DFT results

Rb<sub>2</sub>FeH<sub>4</sub> (I4/mmm, tetragonal) by r²SCAN (remark: doubtful) -> energy of formation 0.04 eV per atom
VWMoGe<sub>6</sub> (Fmm2, orthorhombic) by PET-OMat-S (machine-learned potential) -> energy of formation -0.07 eV per atom
YScInN<sub>3</sub> (Pmmn, orthorhombic) by DFT-LDA (remark: doubtful: it includes the strain energy of another functional's geometry) -> energy of formation -1.48 eV per atom
In<sub>5</sub>N<sub>2</sub>P<sub>3</sub> (Cm, monoclinic) by SevenNet-l3i5 (machine-learned potential) -> energy of formation -0.02 eV per atom
Cu2TeSe3 (Cc) by HSE -> energy of formation -0.14 eV per atom
Ti<sub>4</sub>AlSiC<sub>2</sub> (P-6m2, hexagonal) by HSE (remark: doubtful: it includes the strain energy of another functional's geometry) -> energy of formation -0.88 eV per atom
MgSnSi2O6 (C2/c) by r²SCAN -> energy of formation -2.63 eV per atom
BaPt<sub>2</sub>Zn<sub>4</sub> (P4<sub>2</sub>/mnm, tetragonal) by HSE (remark: doubtful: it includes the strain energy of another functional's geometry) -> energy of formation -0.61 eV per atom
Sr2Ca2MgAg (P-1) by r²SCAN -> energy of formation -0.09 eV per atom
ScIn<sub>2</sub>AlGaN<sub>5</sub> (Cm, monoclinic) by HSE -> energy of formation -0.67 eV per atom
Ga<sub>4</sub>Al<sub>2</sub>N<sub>3</sub>AsP<sub>2</sub> (R3, rhombohedral) by SevenNet-l3i5 (machine-learned potential) -> energy of formation -0.34 eV per atom
MgScGa (P-62m, hexagonal) by DFT-LDA (remark: doubtful: it includes the strain energy of another functional's geometry) -> energy of formation -0.44 eV per atom
In2AlGaSe3Te (Pm) by rSCAN (remark: doubtful: it includes the strain energy of another functional's geometry) -> energy of formation -0.65 eV per atom
La<sub>4</sub>Fe<sub>4</sub>Si<sub>5</sub>Ge<sub>3</sub> (Cm, monoclinic) by HSE (remark: doubtful: it includes the strain energy of another functional's geometry) -> energy of formation -0.33 eV per atom
InAl<sub>4</sub>GaSe<sub>5</sub>S (Cm, monoclinic) by PET-OMAD-S+D3(BJ) (machine-learned potential) -> energy of formation -0.60 eV per atom
ThNiAl (P-62m, hexagonal) by HSE (remark: doubtful: it includes the strain energy of another functional's geometry) -> energy of formation -0.65 eV per atom
α-calcium pentafluoroaluminate by r²SCAN -> energy of formation -4.05 eV per atom
Fe<sub>2</sub>RuIr<sub>8</sub> (C2/m, monoclinic) by MACE-MPA-0 (machine-learned potential) (remark: not the ground state) -> energy of formation -0.04 eV per atom
zeta-Cu<sub>10</sub>Sn<sub>3</sub> (P6<sub>3</sub>/m, hexagonal) by MS0 (remark: doubtful: it includes the strain energy of another functional's geometry) -> energy of formation -0.03 eV per atom
Ra<sub>2</sub>PbTeO<sub>6</sub> (Fm-3m, cubic) by GGA-PBEsol -> energy of formation -1.92 eV per atom
ordered Hg<sub>0.6</sub>Zn<sub>0.4</sub>Te (I-4m2, tetragonal) by GGA-PBEsol -> energy of formation -0.24 eV per atom
TiMoAlC (P63mc) by PET-OMAD-S (machine-learned potential) -> energy of formation -0.57 eV per atom
Zr<sub>2</sub>Ta<sub>3</sub>Ge<sub>4</sub> (P2<sub>1</sub>/c, monoclinic) by r2SCAN+SOC (remark: doubtful: it includes the strain energy of another functional's geometry) -> energy of formation -0.68 eV per atom
Sr5CaZn4 (P4/mmm) by GGA-PBEsol -> energy of formation -0.12 eV per atom
SnZn<sub>2</sub>HgS<sub>4</sub> (P-42m, tetragonal) by N12 -> energy of formation -0.36 eV per atom
BaCdAsF (P4/nmm, tetragonal) by WC (remark: doubtful: it includes the strain energy of another functional's geometry) -> energy of formation -1.98 eV per atom
Y<sub>6</sub>AsBi<sub>3</sub>Sb<sub>2</sub> (C2, monoclinic) by r²SCAN -> energy of formation -1.33 eV per atom
TiNbMoZn (P4mm, tetragonal) by BEEF-vdW (remark: doubtful: it includes the strain energy of another functional's geometry) -> energy of formation -0.13 eV per atom
Ga<sub>2</sub>In<sub>8</sub>AsP<sub>3</sub>Sb<sub>6</sub> (Pm, monoclinic) by PET-MAD-S 1.6 (machine-learned potential) -> energy of formation -0.25 eV per atom
KSeO<sub>4</sub>F (P-1, triclinic) by SevenNet-l3i5 (machine-learned potential) -> energy of formation -0.86 eV per atom
Na<sub>2</sub>HgSnSe<sub>4</sub> (I-4, tetragonal) by TM (remark: doubtful: it includes the strain energy of another functional's geometry) -> energy of formation -0.62 eV per atom
UAsTe (P4/nmm, tetragonal) by PET-OMat-S (machine-learned potential) -> energy of formation -0.67 eV per atom